First-principles data

Within harmonic transition-state theory on RPBE//rev-vdW-DF2, the elementary reaction Ta(NH₂)F₄* + H* → Ta(NH₂)F₃* + HF* on ε-TaN(10-11) with N termination (remark: a reactant or product has no intact minimum) is found to have a log10 of the forward rate constant in s⁻¹ (200 °C, per site at unit coverages) of -9.9, a log10 of the forward rate constant in s⁻¹ (300 °C, per site at unit coverages) of -5.8 and a log10 of the forward rate constant in s⁻¹ (400 °C, per site at unit coverages) of -2.9.